Computed values

Formula; Symmetry; System; Method; Remark; E_surf [J/m2]; measured
Cu; Fm-3m; (001) surface, 5.3 Å film; r2SCAN+D3(BJ); doubtful: it includes the strain energy of another functional's geometry; 2.21; Cu (Fm-3m): mean surface energy 1.67 J/m² (solid-vapour, used for boundary data at 1065 C)
Ta₄InTe₄Se₄(001) surface; F4̄3m; 11.0 Å film; PET-OMAD-S (machine-learned potential); -; 0.32; -
Na₄ZrCO₆(100) surface; C2; 14.0 Å film; DFT (LDA); doubtful: it includes the strain energy of another functional's geometry; 0.51; -
TaNbP₄(010) surface; Cm; 6.6 Å film; DFT-PBE; -; 1.84; -